DFT results

Ga3AlN3P (R3m) by DFT-PBEsol (remark: doubtful: the gap is so narrow that the bands may be inverted) -> me* 0.22 m_0
Pd5Ge (C2/m), at the lattice parameters of Cu5Ge by DFT-r2SCAN -> mean nearest-neighbor separation 2.539 Å, mean Pd-site bond distance (CN = 12) 2.574 Å
Nb3SeTe8 (C2/m) by HSE06+D3(BJ) -> theoretical electronic band gap 0.00 eV
Li3H2F (Immm) by DFT-HSE06 -> ΔEf -1.30 eV atom⁻¹
3R-AgInO2, uniaxially strained by -1% along [11-20] by MACE-MPA-0 (machine-learned potential) -> strain-induced change in total energy 0.527 meV atom⁻¹, tension-positive uniaxial stress -1.092 GPa
CaZnAgIn (F-43m) by DFT-HSE06 -> ΔEf -0.28 eV atom⁻¹
Cd8Se5Te3 (P3m1) by PET-OMAD-S (machine-learned potential) -> ΔEf -0.48 eV atom⁻¹
RbLiMgCl4 (I4mm) by optB88-vdW -> me* 0.47 m_0
SrZn2As2 (P-3m1) by HSE06@PBE -> theoretical minimum direct band gap 1.094 eV
PbMgZn2Se2Te2 (Cm) by DFT-r2SCAN (remark: without LO-TO splitting) -> top zone-centre optical mode 260 cm^-1
LiHfNO (Pmmn) by SevenNet-l3i5 (machine-learned potential) -> ΔEf -2.21 eV atom⁻¹
V5Fe (Cmmm) by SevenNet-0 (machine-learned potential) -> volume per atom 12.9 Å³/atom
SrCaMg4Ga2Sn2 (Amm2) by DFT-PBEsol -> ΔEf -0.41 eV atom⁻¹
HfZr2TiO8 (Cmmm) by DFT-HSE06 -> theoretical minimum direct band gap 4.239 eV
Au4In7Cu (P-43m) by AM05 -> volume per atom 22.3 Å³/atom
AlGa3O4 (C2) by DFT-r2SCAN -> static relative permittivity 15.7